| formula | symmetry | system | expt. | functional | remark | result |
|---|---|---|---|---|---|---|
| calcite-type NaNO₃ | - | Hg_{Na}, 1 of 8 replaced | - | RPBE | - | total spin moment per cell 1 μ_B; largest single-site spin moment (m_max) 0.341 μ_B |
| β-V₂O₅ | P2₁/m, no. 11 | isolated sheet, layer number N = 1 | V2O5 (Pmmn): electron affinity = 6.46 eV | optB88-vdW | - | E_vac − E_CBM 7.33 eV |
| Ga₂NAs | P3m1, no. 156 | (112̄0) surface, t_film = 3.6 Å | - | RPBE | doubtful: it includes the strain energy of another functional's geometry | γ_surf 0.01 J m-2 |
| wurtzite ZnS | P63mc | (11-20) surface, 5.7 Å film | - | DFT (LDA) | doubtful: it includes the strain energy of another functional's geometry | γ_surf 0.64 J m-2 |